First-principles data

Within PBEsol ΔSCF on r2SCAN+rVV10 geometries, a surface N atom (bonded to 3 Ga, and to Si of the adsorbate; 0.1 Å above the adsorbate-free surface's top heavy atom) beside reacted SiHMe3 (split into C2H7Si (on N) and CH3 (on Ga)) on bare (10-10) face of GaN (θ = 1.01 nm⁻²) (remark: its lab check passed, but had no case like this; other products may be lower) is found to have a N 1s core-level binding energy (CLBE, from the surface's pre-adsorption vacuum level, aligned to one measured peak) of 402.58 eV and a N 1s BE shift from the substrate signal of 0.50 eV.
An O atom (bonded to 1 In and 2 Ga; 1.90 Å from the defect) at an O vacancy holding two H (charge +2; as one H on metal and a hydroxyl; the missing O was bonded to 2 In and 2 Ga; nearest metals Ga at 1.7 Å, In at 2.3 Å, In at 2.4 Å, Ga at 2.6 Å and In at 3.5 Å) in amorphous In-Ga-Zn oxide (In:Ga:Zn = 3:2:1) was studied in HSE06 on r2SCAN geometries (remark: such values missed their lab check; a learned potential made the glass), where its C_Q(¹⁷O) equals 4.60 MHz.
Within r2SCAN, heavily doped β-Ga₂O₃ (C2/m) in which Lu occupies 1.67% of the Ga positions (N_Lu = 6.3×10²⁰ cm⁻³) (neutral dopant in a periodic supercell, site coordinated by 6 O, undoped r2SCAN lattice parameters, without SOC) (remark: not checked against measurements) is found to have a CB velocity ratio (doped/undoped, corrected for zone folding, at the EF expected for 1 e⁻ per dopant) of 0.99, a fraction of spectral weight remaining in the unfolded conduction band at the one-electron-per-dopant filling level of 98 %, a projection of the conduction band onto Lu atoms at the Fermi energy for one electron per dopant atom of 0.4 % and a CB weight on replaced host atom (undoped, at EF for n = N_dopant) of 0.9 %.
the reaction CH3N(CH3)CH(O)CHN(CH3)CH3* → CH3N(CH2)CHCH(O)N(CH3)CH3* + H* on Co(0001) was studied in RPBE//rev-vdW-DF2, where its activation barrier relative to the adsorbed reactant equals 0.95 eV.
Within rev-vdW-DF2//r2SCAN+rVV10, AlMe2(OiPr) adsorbed on hydroxylated wurtzite ZnO(0001), with 5.6 bridging OH per nm² (molecularly adsorbed at 0.92 per nm²) (remark: not checked against measurements; the slab has an unscreened polarization field; counts from the monomer, though the vapour can be largely dimers; a bond of the surface opens) is found to have a ΔE_ads (negative means binding) of -2.49 eV.
chd adsorbed on Ir(111) precovered with 3.1 acac per nm² (1.61 nm² cell, acac: acetylacetonate, chd: 1,3-cyclohexadiene) was studied in RPBE//rev-vdW-DF2 (remark: the same calculation in rev-vdW-DF2 missed its lab check on clean surfaces; the layer has a lower arrangement that the search missed; the search may have missed a lower arrangement of the layer), where its binding energy to the surface (negative if bound) equals 0.37 eV.
The reaction Si-O + CH3OH → Si-OCH3 + H-O of one molecule with one Si-O bond in phosphosilicate glass with one P to eight Si (modelled as Si32P4O74) (at one 1.63 Å bond picked for a low transition state, with the attacked Si bonded to 4 O, and the leaving O to 1 P and 1 Si at an angle of 155° to the bond) was studied in r2SCAN+rVV10 (remark: this method missed its lab check on reaction energies; the glass is a bond-switching model), where its energy change on reaction, starting from the free gas and the gas-free glass (negative when favoured) equals -0.43 eV.
The ligand transfer F* + HBr → Br* + HF, which hands Br to a top Sc atom (originally bonded to 5 F) on fivefold-coordinated site on ScF₃(100) (in-plane supercell area: 1.62 nm2) was studied in r2SCAN+rVV10 (remark: this method missed its lab check on barriers; a higher saddle may lie on the way; a lower path may exist; a more strongly bound state lies off this path; the saddle covers only a later part of the step; the saddle may be that of another motion), where its Ea,overall (largest rise from any state to a later one, incl. desorption) equals 0.97 eV.